First-principles data

Compound & Symmetry & Case & Method & Ionisation energy [eV] \\
\hline
BaCaSi (1 0 0) surface & #62 & 4.2 Å slab & DFT-PBEsol & 2.34 \\